Calculated properties

formula & symmetry & system & method & remark & result \\
\hline
SrAlO(BO3) & Pccn, orthorhombic & holes in the valence band & HSE06 + spin-orbit coupling & The holes are so heavy that they may hop rather than move in bands, which the calculation assumes & (S²σ/τ)_max at room temperature 9.9 ×10¹⁰ W/(m K² s); (S²σ/τ)_max at T = 600 K 9.9 ×10¹⁰ W/(m K² s) \\
Ba4InSbO8 & Cmmm, orthorhombic & holes in the valence band & HSE06 + spin-orbit coupling & - & (S²σ/τ)_max at room temperature 9.1 ×10¹⁰ W/(m K² s); (S²σ/τ)_max at T = 600 K 18 ×10¹⁰ W/(m K² s); (S²σ/τ)_max at T = 900 K 24 ×10¹⁰ W/(m K² s) \\
InTeSe3 & P21/m & electrons & HSE06 + spin-orbit coupling & - & (S²σ/τ)_max at room temperature 0.28 ×10¹⁰ W/(m K² s); (S²σ/τ)_max at T = 600 K 0.28 ×10¹⁰ W/(m K² s) \\
C8H10K2N2Zn & C2/c, monoclinic & negative charge carriers (e⁻) & r2SCAN + spin-orbit coupling & - & (S²σ/τ)_max at room temperature 7.1 ×10¹⁰ W/(m K² s); (S²σ/τ)_max at T = 600 K 8.4 ×10¹⁰ W/(m K² s); (S²σ/τ)_max at T = 900 K 10 ×10¹⁰ W/(m K² s) \\